| crystal | space group | case | experiment | functional | remark | result |
|---|---|---|---|---|---|---|
| GaAl5P6 | #157 | uniaxial strain ∥ [11-20]: +1%, transverse dimensions constant | - | SevenNet-l3i5 (machine-learned potential) | - | energy difference ΔE with respect to the unstrained lattice 0.919 meV per atom; uniaxial normal stress (compression negative) 1.404 GPa |
| BaMgZn5P2 | #123 | - | - | MACE-MPA-0 (machine-learned potential) | without LO-TO splitting | maximum zone-center phonon frequency (no LO-TO splitting) 251 cm^-1 |
| ThTlLiSe3 | #63 | - | - | MACE-MPA-0 (machine-learned potential) | - | shear modulus (VRH average) 8.53 GPa; Young's modulus E in the Hill approximation 23.09 GPa; Poisson's ratio (Voigt–Reuss–Hill average) 0.353; polycrystalline longitudinal sound velocity 2.403 km s⁻¹; transverse wave speed cT in a polycrystalline solid 1.146 km s⁻¹; Debye temperature (elastic) 125.0 K |
| ordered In0.75Ga0.125Al0.125N | #156 | under biaxial strain of +2.4% in the (0001) plane | - | HSE06@PBE | - | calculated band gap 1.1 eV |
| Hf4WSe6Te4 | #156 | - | - | rev-vdW-DF2 | - | near-Fermi-level density of states (DOS, window half-width ≈ 0.4 eV) 0.323 states/eV per atom |
| NaMgAsI6 | #149 | - | - | MN15-L | - | hole effective mass (harmonic mean over directions) 1.264 m₀ |
| Ti3Co3Al2 | #155 | - | - | r2SCAN meta-GGA | - | calculated band gap 0.0 eV |
| NbPt3S3Se5 | #156 | +2.25% strain applied along the [0001] axis | - | vdW-DF3-opt2 | - | near-Fermi-level density of states (DOS, window half-width ≈ 0.4 eV) 0.313 states/eV per atom |
| AlB5N6 | #156 | - | - | GFN1-xTB (tight binding) | - | calculated minimum vertical band gap 0.879 eV |
| SrBaHfVO6 | F-43m | no spin | - | DFT-LDA | - | near-Fermi-level density of states (DOS, window half-width ≈ 0.4 eV) 0.388 states/eV per atom |
| MgZnSSe | R3m | - | - | AM05 | - | mean atomic volume 23 Å³/atom |
| Zn4P | #221 | - | - | vdW-DF2 | - | mean atomic volume 27 Å³/atom |
| Pt2PN3 | #4 | - | - | DFT (PBEsol) | - | mean atomic volume 11 Å³/atom |
| CrRh | #221 | - | - | r2SCAN meta-GGA | - | mean atomic volume 14 Å³/atom |
| CuHgAlSe3 | #8 | - | - | MS2 | - | calculated minimum vertical band gap 0.163 eV |
| RhCo5Ni4 | #156 | - | - | DFT (PBEsol) | - | magnetic moment per atom 1.1 μ_B/atom |
| CoNi3PbGe | #156 | - | - | MACE-MPA-0 (machine-learned potential) | - | shear modulus (VRH average) 23.89 GPa; Young's modulus E in the Hill approximation 65.81 GPa; elastic stiffness c11 205.1 GPa; elastic stiffness c12 108.0 GPa; elastic stiffness c13 91.31 GPa; elastic stiffness c33 70.42 GPa |
| Li5NBr2 | #71 | under biaxial strain of +3% in the (001) plane | - | DD-RSH-CAM | - | calculated band gap 4.2 eV |
| Co2Cu2Al3 | #107 | - | - | MS-B86bl | - | near-Fermi-level density of states (DOS, window half-width ≈ 0.2 eV) 0.411 states/eV per atom; spin polarization P close to the Fermi level 4.63 %; maximum site-projected spin moment 0.657 μ_B |
| V4Mo | #166 | - | - | DFT (PBEsol) | - | mean atomic volume 13 Å³/atom |
| C2H6Cd | #14 | at 4 GPa | - | SCAN0 | - | calculated minimum vertical band gap 5.903 eV |
| SrAg4Sn | F-43m | - | - | r2SCAN meta-GGA | - | bulk modulus B0 70 GPa |
| calcium metavanadate (CaV2O6) | #12 | +2.4% biaxial strain parallel to (001), zero out-of-plane strain | - | r2SCAN meta-GGA | - | ⟨dNN⟩ 1.792 Å; smallest first-neighbour distance of vanadium 1.634 Å; longest V bond length in the first coordination shell 1.965 Å |
| As2STe2 | #10 | - | - | rev-vdW-DF2 | - | E_f 0.0 eV per atom |
| PbSn2Mg2Te5 | #107 | +2% strain applied along the [110] axis | - | DFT-LDA | - | energy difference ΔE with respect to the unstrained lattice 4.417 meV per atom; uniaxial normal stress (compression negative) 2.316 GPa |
| InAsS2 | R-3m | - | - | r2SCAN+D3(BJ) | doubtful: it includes the strain energy of another functional's geometry | E_f -0.3 eV per atom |
| zirconium germanate (ZrGeO4) | #8 | - | - | DD-r2SCANH | - | calculated band gap 5.8 eV |
| NbIrSi | F-43m | - | - | r2SCAN meta-GGA | - | E_f -0.8 eV per atom |
| FrKNaSb | #164 | same cell size and shape as FrRbNaSb | - | DFT (PBEsol) | - | shear modulus (VRH average) 6.06 GPa; Young's modulus E in the Hill approximation 14.63 GPa; elastic stiffness c11 24.35 GPa; elastic stiffness c12 7.10 GPa; elastic stiffness c13 5.86 GPa |
| Sc6ZnS2 | #189 | P-62m atomic arrangement with 0% mixed pairs | - | r2SCAN meta-GGA | - | near-Fermi-level density of states (DOS, window half-width ≈ 0.4 eV) 1.061 states/eV per atom |
| La3S4 | #65 | - | La3S4 (I-43d): formation enthalpy -401 kcal/mol (298 K) | PET-MAD-S 1.6 (machine-learned potential) | - | E_f -2.4 eV per atom |
| Nd2CuO4 | I4/mmm | - | - | MACE-MPA-0 (machine-learned potential) | - | shear modulus (VRH average) 57.63 GPa; Young's modulus E in the Hill approximation 151.5 GPa; elastic stiffness c11 240.2 GPa; elastic stiffness c12 123.3 GPa; elastic stiffness c13 72.48 GPa; elastic stiffness c33 216.1 GPa |